Compound, Symmetry, Case, Method, Remark, Result, expt.
Cd6ZnS7HCl, "Pmn21, #31", -, HSE06, -, calculated Eg 2.40 eV, -
CuGePS, "Pca21, #29", -, r2SCAN, -, bulk modulus B 85 GPa, -
SnCs2Te3, "C2/m, #12", -, HSE06+D3, -, atomic volume 44.0 Å^3/atom, -
Na8Al6HSi6O26F, P1, -, r2SCAN, -, magnetization M 0.00 μ_B/atom, -
famatinite Cu3SbS4, "I-42m, #121", -, HSE06, -, calculated Eg 0.82 eV, "band gap 0.74 eV (famatinite, 298 K)"
Ca3B2N4, "I213, #199", point defect Na_Ca, "derived from HSE06, and from the study of a defect (r²SCAN, against HSE06's band edges, with one trapped carrier's self-interaction removed)", -, ΔE between dopant acceptor level EA and nearest band edge 1.48 eV, -
Sc12CsSi2Te12, "P21/m, #11", -, r²SCAN+rVV10, -, surface energy of the most stable facet and termination 0.27 J m-2; WF of the most easily formed facet in its most stable termination 1.15 eV, -
LiCa3Zn(PO4)3, Cc, -, r2SCAN, -, E_f -2.83 eV/atom, -
Rh4Pd2Be5, I4/mmm, (001) surface, RPBE, -, energy of oxygen adsorption with the revised Perdew–Burke–Ernzerhof (RPBE) functional 1.81 eV; energy of nitrogen adsorption with the revised Perdew–Burke–Ernzerhof (RPBE) functional 1.22 eV; RPBE adsorption energy difference E_ads(N) − E_ads(O) -0.59 eV, -
V2GeAs3, "C2/m, #12", -, r2SCAN, -, E_f -0.33 eV/atom, -
AgCa2Si2, "C2/m, #12", -, r2SCAN, -, E_f -0.50 eV/atom, -
ordered Cd0.8Zn0.2Te, "R3m, #160", -, r²SCAN+rVV10, -, Eb (hydrogenic donor) 12.4 meV; effective donor Bohr radius aD 54.8 angstrom; static permittivity εs in the screened Coulomb potential of a point charge 10.6, -
In2AgTiZr4, "I4/mcm, #140", -, r2SCAN, -, ρ 7.23 g cm⁻³; energy above the lowest-energy combination of other phases 58 meV per atom; cohesive energy of the solid 4.61 eV/atom; total density of states (TDOS) at EF 0.64 per eV per atom, -
(2-10) AgNa23Si12O36 surface, "P1, #1", -, r2SCAN, -, surface energy per unit area 0.48 J m-2, -
Ba2Cu2SO4Se2, "C2, #5", -, r2SCAN, -, magnetization M 0.00 μ_B/atom, -
Al2CuBO6, "Pnma, #62", -, r²SCAN+U, -, magnetization M 0.00 μ_B/atom, -
Zn2Ge3O8, "P-3, #147", -, r2SCAN, -, shear modulus of elasticity 70 GPa; E-modulus 189 GPa, -
TaHfB4, "Immm, #71", -, r2SCAN, -, E_f -0.88 eV/atom, -
(001) ε-SnCu3 surface, "Pmmn, #59", -, r²SCAN+rVV10, -, work function φ 4.62 eV, -
carbonyl sulfide, "R3m, #160", -, r²SCAN+rVV10, -, ρ 1.64 g cm⁻³; energy above the lowest-energy combination of other phases 162 meV per atom; cohesive energy of the solid 5.07 eV/atom, -
(107) K6Rb6Cs2Si4Te3F24 surface, "I4mm, #107", -, r2SCAN, about 0.5 eV more on a face of like energy, electron affinity χ from a semilocal functional 0.39 eV; ionization potential (semilocal DFT) 3.01 eV, -
(100) MoLiF7 surface, "P213, #198", -, r²SCAN+U+rVV10, -, ionization potential (semilocal DFT) 10.18 eV; electron affinity χ from a semilocal functional 6.41 eV, -
(311) IrNbSi surface, "F-43m, #216", -, r2SCAN, may be polar, surface energy per unit area 2.80 J m-2, -
AgCu2TaTe4, P-42m, -, r2SCAN, -, ε∞ (r2SCAN) 7.69, -
Al3F11, "I41/amd, #141", -, HSE06, -, calculated Eg 7.09 eV, -
TiHf2O6, "P21/c, #14", -, HSE06, -, calculated direct band gap 4.88 eV, -
(11-21) Fe2P-type Pt2Ge surface, -, -, r2SCAN, -, surface energy per unit area 1.22 J m-2, -
nickel digermanide, "Cmcm, #63", -, r2SCAN, -, E_f 0.07 eV/atom, -
Cd27Te19Se8, "F-43m, #216", -, r²SCAN+rVV10, -, calculated Eg 0.79 eV, -
ordered RuGe0.5Si0.5, "Fm-3m, #225", -, r2SCAN, -, magnetization M 0.00 μ_B/atom, -
(110) Al3Ga2Rh4 surface, "I4/mmm, #139", -, r2SCAN, -, work function φ 4.81 eV, -
BiAsO3, "Pnma, #62", -, r²SCAN+rVV10, -, E_f -1.30 eV/atom, -